Calculated properties

Task: estimate the DFT-r2SCAN result for HfCdCu2Se4 (Aem2, orthorhombic).
Answer: average volume per atom 24.5 Å³ per atom

Task: estimate the WC result for CsIF2 (R-3m, rhombohedral).
Answer: hole eff. mass (directional harmonic avg.) 2.129 m_0

Task: estimate the DFT-PBEsol result for MgMnCoPt (F-43m) (remark: doubtful).
Answer: density of states within about 0.4 eV of the Fermi energy 0.744 states/eV per atom and DOS spin polarization near EF 26.41 %

Task: estimate the DFT-HSE06 result for AlAs (Cmcm) (remark: doubtful).
Answer: Fermi-surface average of vF 6.996 10⁵ m/s